HSE06 + SOC predicts that In0.8125Ga0.1875As/In0.5Al0.5As0.5P0.5 on InP(001) has a CBO (In₀.₅Al₀.₅As₀.₅P₀.₅ relative to In₀.₈₁₂₅Ga₀.₁₈₇₅As) of 0.859 eV, a VBO (In₀.₈₁₂₅Ga₀.₁₈₇₅As relative to In₀.₅Al₀.₅As₀.₅P₀.₅) of 0.495 eV, a theoretical energy gap of In₀.₈₁₂₅Ga₀.₁₈₇₅As of 0.421 eV and a theoretical energy gap of In₀.₅Al₀.₅As₀.₅P₀.₅ of 1.78 eV.
r²SCAN+rVV10 gives P42/nmc ZrO2(101) on R-3m GeSb2Te4(0001) an ideal work of separation (W_sep) of 0.371 J/m^2, a shortest film–substrate distance of 2.97 Å and an interface dipole of 0.133 eV.
In experiments on Dy on GaAs, the Schottky barrier for electrons is 0.85 eV (single crystal, (100) face, n-type, I-V). r²SCAN+rVV10 with HSE06 band edges predicts that P63/mmc Dy(10-10) on F-43m GaAs(100) (remark: this method failed a lab check: a barrier's change between two metals on one substrate; 4f levels left out) has a ΦBn of 0.697 eV and a ΦBp of 0.608 eV.
r²SCAN+rVV10 predicts that face-centered cubic Al(110) on a monoclinic LaTaO₄(100) substrate (remark: this method failed a lab check: work of separation) has an ideal work of separation (W_sep) of 1.26 J/m^2.
r²SCAN+rVV10 gives hexagonal Cd(0001) on an α-Li₂O(111) substrate a shortest film–substrate distance of 2.44 Å and an interface dipole of 1.25 eV.
r²SCAN+rVV10 with HSE06 band edges gives a tetragonal ZrSiSe(001)/SiO₂(110) [I4̄2d] stack (remark: this method failed a lab check: a barrier's change between two metals on one substrate) a ΦBn of 2.87 eV and a ΦBp of 4.95 eV.
r²SCAN+rVV10 with HSE06 band edges gives monolayer PtTe₂ stacked on monolayer Mo₀.₇₅W₀.₂₅S₂ (remark: this method failed a lab check: barrier for holes) a VBO (Mo₀.₇₅W₀.₂₅S₂ relative to PtTe₂) of -1.50 eV.
DFT (r2SCAN) gives trigonal La₉In₃O₂ (space group P3̄m1) a r²SCAN adhesion energy per unit area on magnesium (0001) of 1.25 J/m^2.
DFT (r2SCAN) gives orthorhombic Ti₃ZnN (space group Cmcm) a density of 5.48 g cm⁻³, an energy relative to competing phases of -25 meV/atom, a cohesive energy Ec of 5.07 eV atom⁻¹ and a DOS at the Fermi level of 0.66 per eV per atom.
r²SCAN+rVV10 gives P21/m In6S7(101) on R3m InSe(0001) an ideal work of separation (W_sep) of 0.211 J/m^2, a shortest film–substrate distance of 3.18 Å and an interface dipole of 0.318 eV.
r²SCAN+rVV10 gives P63/mmc SrCuAs(10-12) on P-4m2 AlInAs2(100) [zincblende (110)] an ideal work of separation (W_sep) of 1.36 J/m^2, a shortest film–substrate distance of 2.43 Å and an interface dipole of -1.39 eV.
r²SCAN+rVV10 with HSE06 band edges predicts that high-temperature BaSiO₃(001)/rhombohedral Al₂O₃(0001) has a VBO (BaSiO₃ relative to Al₂O₃) of 0.228 eV and a CBO (BaSiO₃ relative to Al₂O₃) of -1.51 eV.